Calculations on rhodium on an aluminum site at a coherent twin boundary (CTB) on (111) in Al (Fm3̄m, No. 225) (with respect to the same site in the bulk) with PBEsol on rescaled r²SCAN geometries (VASP) (remark: not checked against measurements) yield a site energy (0.0 Å from the fault's middle, in hexagonal stacking) of 0.024 eV, a site energy (2.3 Å from the fault's middle, in cubic stacking) of 0.144 eV and a site energy (4.6 Å from the fault's middle, in cubic stacking) of -0.023 eV.

With PBEsol on rescaled r²SCAN geometries (VASP), we obtain for Pt on Ag's site at the intrinsic stacking fault on (111) in Ag (Fm-3m) (relative to its site in the bulk) (remark: not checked against measurements) a site energy (1.2 Å from the fault's middle, in hexagonal stacking) of 0.033 eV, a site energy (3.6 Å from the fault's middle, in cubic stacking) of 0.010 eV and a site energy (5.9 Å from the fault's middle, in cubic stacking) of -0.001 eV.

With PBEsol on rescaled r²SCAN geometries (VASP), we obtain for Al substituting for Ga at the (110) antiphase boundary in Ga1 P1 (F4̄3m, No. 216) (after in-plane rigid-body translation from the ideal structure, charge state 0, relative to the same site in the bulk) (remark: not checked against measurements) a site energy (0.9 Å from the fault's middle, beside 3 P and 1 Ga) of 0.297 eV, a site energy (2.9 Å from the fault's middle, beside 4 P) of 0.011 eV and a site energy (4.9 Å from the fault's middle, beside 4 P) of 0.003 eV.

Calculations on Te_Ru at the (111) intrinsic stacking fault in Ru (Fm3̄m, No. 225) (with respect to the same site in the bulk) with RPBE on rescaled r²SCAN geometries (VASP) (remark: not checked against measurements; the reference site may not be converged) yield a site energy (1.1 Å from the fault's middle, in hexagonal stacking) of 0.795 eV, a site energy (3.2 Å from the fault's middle, in cubic stacking) of 0.272 eV and a site energy (5.4 Å from the fault's middle, in cubic stacking) of -0.024 eV.

Calculations on Ti_In at the (111) intrinsic stacking fault in In1 Sb1 (F4̄3m, No. 216) (q = +1, with respect to the same defect in the bulk on the polar fault's low-energy side) with PBEsol on rescaled r²SCAN geometries (VASP) (remark: not checked against measurements; uncertain by about 0.005 eV from the potential step across the fault) yield a site energy (0.5 Å from the fault's middle towards the cation face, in hexagonal stacking) of -0.095 eV and a site energy (3.3 Å from the fault's middle towards the anion face, in hexagonal stacking) of -0.070 eV.

Calculations on V replacing Ge at the coherent twin interface with (111) twin plane in Ge (Fd3̄m, No. 227) (charge state +1, relative to its bulk site) with r²SCAN (VASP) (remark: not checked against measurements; the charge may not stay on the guest) yield a site energy (1.2 Å from the fault's middle, in hexagonal stacking) of 0.011 eV, a site energy (2.1 Å from the fault's middle, in cubic stacking) of -0.016 eV, a site energy (4.5 Å from the fault's middle, in cubic stacking) of 0.005 eV and a site energy (5.3 Å from the fault's middle, in cubic stacking) of 0.006 eV.

Calculations on Al substituting for Ga at the (110) antiphase boundary in Ga1 Sb1 (F4̄3m, No. 216) (charge state 0, relative to its bulk site) with r²SCAN (VASP) (remark: not checked against measurements) yield a site energy (1.0 Å from the fault's middle, beside 1 Ga and 3 Sb) of 0.143 eV, a site energy (3.3 Å from the fault's middle, beside 4 Sb) of 0.004 eV and a site energy (5.4 Å from the fault's middle, beside 4 Sb) of 0.001 eV.

With HSE06 on r²SCAN geometries (VASP), we obtain for gallium on a silicon site at a coherent twin boundary (CTB) on (111) in Si (Fd3̄m, No. 227) (q = 0, with its own carrier (heavy-doping limit), referenced to the same site in the bulk) (remark: not checked against measurements; the cell has little or no gap) a site energy (1.2 Å from the fault's middle, in hexagonal stacking) of -0.069 eV and a site energy (2.0 Å from the fault's middle, in cubic stacking) of -0.047 eV.

Calculations on a foreign Sn atom on the (110) crystal face of Mo (Im3̄m, No. 229) (surface: vicinal (5 4 1̄) (no reconstruction), step-edge direction: [11̄1], terrace width: 11.5 Å, coverage: 1 Sn per 8.1 Å of step, reference: Sn substituted for top-layer Mo at mid-terrace) with DFT-PBEsol (remark: not checked against measurements) yield a site energy (in place of a step-edge Mo atom) of -0.22 eV, a site energy (in place of a top-layer Mo atom at the step's foot) of 1.30 eV, a site energy (attached to the step as an adatom, with the extra Mo atom at the bulk's energy) of -0.03 eV and a site energy (as an adatom on the terrace, with the extra Mo atom at the bulk's energy) of 0.80 eV.

With PBEsol on rescaled r²SCAN geometries (VASP), we obtain for one B atom replacing one Si atom at the (0001)-plane stacking fault SF(4,1) in C1 Si1 (P6₃mc, No. 186) (4H, Zhdanov symbol read toward the Si-face, q = -1, referenced to its hexagonal site in bulk on the low-energy side of the polar stacking fault) (remark: not checked against measurements; uncertain by about 0.005 eV from the potential step across the fault) a site energy (0.3 Å from the fault's middle towards the cation face, in cubic stacking) of -0.008 eV, a site energy (2.2 Å from the fault's middle towards the anion face, in cubic stacking) of 0.052 eV and a site energy (2.8 Å from the fault's middle towards the cation face, in hexagonal stacking) of -0.051 eV.

Calculations on a foreign Sn atom on the (111) crystal face of Cu (Fm3̄m, No. 225) ((332) vicinal, no reconstruction, step B (close-packed, triangular microfacet), 11.7 Å terraces, 1 Sn/7.6 Å of step, vs. first-layer Sn_Cu at mid-terrace) with RPBE on rescaled PBEsol geometries (remark: not checked against measurements; sensitive to the k-mesh) yield a site energy (in place of a step-edge Cu atom) of -0.20 eV, a site energy (in place of a top-layer Cu atom at the step's foot) of 0.72 eV, a site energy (attached to the step as an adatom, with the extra Cu atom at the bulk's energy) of 0.10 eV and a site energy (as an adatom on the terrace, with the extra Cu atom at the bulk's energy) of 0.63 eV.

With RPBE on rescaled r²SCAN geometries (VASP), we obtain for Pt on Au's site at the intrinsic stacking fault on (111) in Au (Fm-3m) (relative to its site in the bulk) (remark: not checked against measurements) a site energy (1.2 Å from the fault's middle, in hexagonal stacking) of 0.050 eV, a site energy (3.6 Å from the fault's middle, in cubic stacking) of 0.021 eV and a site energy (6.0 Å from the fault's middle, in cubic stacking) of 0.003 eV.

Calculations on Ga_In at the (111) intrinsic stacking fault in As1 In1 (F4̄3m, No. 216) (charge state 0, relative to its bulk site) with HSE06 on r²SCAN geometries (VASP) (remark: not checked against measurements) yield a site energy (0.4 Å from the fault's middle towards the cation face, in hexagonal stacking) of 0.017 eV, a site energy (3.1 Å from the fault's middle towards the anion face, in hexagonal stacking) of 0.016 eV and a site energy (4.0 Å from the fault's middle towards the cation face, in cubic stacking) of 0.002 eV.

With r²SCAN (VASP), we obtain for Sn on P's site at the intrinsic stacking fault on (111) in InP (F-43m) (charge -1, relative to its site in the bulk on the polar fault's lower-energy side) (remark: not checked against measurements; uncertain by about 0.005 eV from the potential step across the fault) a site energy (0.4 Å from the fault's middle towards the anion face, in hexagonal stacking) of 0.017 eV, a site energy (3.0 Å from the fault's middle towards the cation face, in hexagonal stacking) of 0.027 eV, a site energy (3.9 Å from the fault's middle towards the anion face, in cubic stacking) of 0.006 eV and a site energy (10.7 Å from the fault's middle towards the anion face, in cubic stacking) of 0.000 eV.

Calculations on thallium on a gallium site at a coherent twin boundary (CTB) on (111) in As1 Ga1 (F4̄3m, No. 216) (rotational twin, q = 0, referenced to the corresponding bulk site) with HSE06 on r²SCAN geometries (VASP) (remark: not checked against measurements) yield a site energy (1.2 Å from the fault's middle towards the anion face, in hexagonal stacking) of -0.030 eV and a site energy (2.0 Å from the fault's middle towards the cation face, in cubic stacking) of -0.002 eV.

Calculations on Tl_C at the (111) intrinsic stacking fault in C (Fd3̄m, No. 227) (charge state -1, relative to its bulk site) with HSE06 on r²SCAN geometries (VASP) (remark: not checked against measurements) yield a site energy (0.3 Å from the fault's middle, in hexagonal stacking) of -1.070 eV and a site energy (1.8 Å from the fault's middle, in hexagonal stacking) of -0.425 eV.

With RPBE on rescaled PBEsol geometries, we obtain for a foreign In atom on the (111) crystal face of Pd (Fm3̄m, No. 225) (unreconstructed vicinal (557) surface, A-type steps, terrace width 13.4 Å, one In per 8.2 Å of step length, relative to In substituting for a surface Pd atom at the terrace center) (remark: not checked against measurements) a site energy (in place of a step-edge Pd atom) of 0.04 eV, a site energy (in place of a top-layer Pd atom at the step's foot) of 0.07 eV, a site energy (attached to the step as an adatom, with the extra Pd atom at the bulk's energy) of 0.28 eV and a site energy (as an adatom on the terrace, with the extra Pd atom at the bulk's energy) of 0.88 eV.